compound & space group & method & result \\
\hline
ScBiCa2Ge2O9 & P21/c & r²SCAN & volume 14.0 Å³ per atom \\
EuBaF4 & I41/amd & r2SCAN, Reuss's bound at 300 K & Reuss bulk modulus at 300 K by r2SCAN 63.1 GPa \\